Calculated properties

SevenNet-0 (machine-learned potential) gives orthorhombic GeNiZn in Pmmm, orthorhombic a formation energy from the elements of -0.21 eV per atom.